zinc-blende AlP (space group F-43m), (110) surface, 3.9 Å film by r2SCAN0 -> theoretical electronic band gap 3.93 eV [expt.: bulk AlP (zincblende, F-43m): band gap = 2.45 eV (298 K, indirect)]
PtCrSb$_2$, (10$\bar{1}$0)-oriented film, ~7 Å thick, outermost Sb replaced by Bi by AM05 -> net spin moment 0.81 μB per atom
HfZrSiN4 (space group I212121) by PBEsol -> mean atomic volume 12.3 Å^3/atom
InGaAlSbAs$_2$ (space group Pm) by PET-OMat-S+D3(BJ) (machine-learned potential) -> G$_H$ 29.33 GPa, Hill-averaged Young's modulus 75.10 GPa, Γ-point frequency of the computational cell's topmost phonon branch 341.2 1/cm, E$_{mix}$ (ref. InGaAlAs$_3$ and InGaAlSb$_3$, both Pm) 24.73 meV atom⁻¹, ν (Hill average) 0.280, estimated Vickers hardness (empirical correlation) 4.428 GPa
Ni2GeSi (space group Pmm2), (110) surface, 11.4 Å film by PBEsol -> density of states within about 0.2 eV of the Fermi energy 0.259 states/eV per atom
MnFe$_6$ (space group C2/m) by r²SCAN -> net spin moment 2.09 μB per atom
Fe$_5$Ni (space group Cmmm) by PBE -> mean atomic volume 11.7 Å^3/atom
NbRu$_3$Al$_2$ (space group P$\bar{3}$m1) by PBE -> K$_0$ 221 GPa